Mn-Co-Ni compound MnCoNi4 (space group Pmm2, No. 25), pressure: 5 GPa
functional: PBEsol
lowest q = 0 optical phonon frequency ν_opt (minus sign if imaginary): 110.0 cm^-1

Y3As2Bi (space group P-3m1)
functional: MACE-MPA-0 (machine-learned potential)
lowest q = 0 optical phonon frequency ν_opt (minus sign if imaginary): 76.94 cm^-1